Computed values

Formula & Space group & System & Method & Result \\
\hline
NaYPt6Ag2B2 & No. 191 & (0001) facet, slab: large & r2SCAN meta-GGA & meta-GGA (r2SCAN) adsorption energy for *H -0.39 eV; meta-GGA (r2SCAN) adsorption energy for *S -1.29 eV; difference in adsorption energies (H minus S) at the r²SCAN level 0.90 eV \\
TiTa2Si6 & Cmcm & (331) surface & r2SCAN meta-GGA & meta-GGA (r2SCAN) adsorption energy for *H -0.26 eV \\
Ni4GaGe3 & P21/m & (012) surface, slab: large & r2SCAN meta-GGA & meta-GGA (r2SCAN) adsorption energy for *H -0.18 eV; CO adsorption energy using the regularized-restored SCAN (r²SCAN) functional -1.35 eV; difference in adsorption energy (H minus CO) at the r2SCAN level 1.17 eV \\
Ni7Ga4Si3 & No. 146 & slab: large & r2SCAN meta-GGA & meta-GGA (r2SCAN) adsorption energy for *H -0.02 eV; meta-GGA (r2SCAN) adsorption energy for *S -1.26 eV; difference in adsorption energies (H minus S) at the r²SCAN level 1.23 eV \\
CoNi3Ge4 & No. 6 & (011) facet, slab: large & r2SCAN meta-GGA & meta-GGA (r2SCAN) adsorption energy for *H -0.27 eV; meta-GGA (r2SCAN) adsorption energy for *S -1.12 eV; difference in adsorption energies (H minus S) at the r²SCAN level 0.84 eV \\
zirconium disilicide & No. 63 & (021) facet & r2SCAN meta-GGA & meta-GGA (r2SCAN) adsorption energy for *H -0.63 eV; meta-GGA (r2SCAN) adsorption energy for *N -1.20 eV; difference in adsorption energies (H minus N) at the r²SCAN level 0.57 eV \\
Ni8Zn3In3Sn10 & R3m & (0001) surface, slab: large & r2SCAN meta-GGA & meta-GGA (r2SCAN) adsorption energy for *H -0.12 eV; CO adsorption energy using the regularized-restored SCAN (r²SCAN) functional -1.14 eV; difference in adsorption energy (H minus CO) at the r2SCAN level 1.02 eV \\
Pd6GaSb & No. 123 & (112) facet, slab: large & r2SCAN meta-GGA & meta-GGA (r2SCAN) adsorption energy for *H -0.65 eV; meta-GGA (r2SCAN) adsorption energy for *S -1.13 eV; difference in adsorption energies (H minus S) at the r²SCAN level 0.48 eV \\